Computed values

Compound & System & Functional & Remark & Average bond length of 2-fold coordinated O at the surface with the lower vacuum level [Å] & Bader charge averaged over O sites bound to 2 cations on the face of lower vacuum level [e] & Average bond length of 3-fold coordinated O at the surface with the lower vacuum level [Å] & Bader charge averaged over O sites bound to 3 cations on the face of lower vacuum level [e] & Average bond length of 4-fold coordinated O at the surface with the lower vacuum level [Å] & Bader charge averaged over O sites bound to 4 cations on the face of lower vacuum level [e] \\
\hline
slab model of the tetragonal Hf0.5Zr0.5O2 (110) surface (P42/nmc, free-standing, 12 cation layers) & Miller indices referred to a 3.6 × 3.6 × 5.2 Å cell, alternating Hf and Zr planes, clean surface & r2SCAN+rVV10 & not checked against measurements; it may have no barrier to the lower form; only metastable & 2.03 & -1.27 & 2.07 & -1.30 & 2.24 & -1.36 \\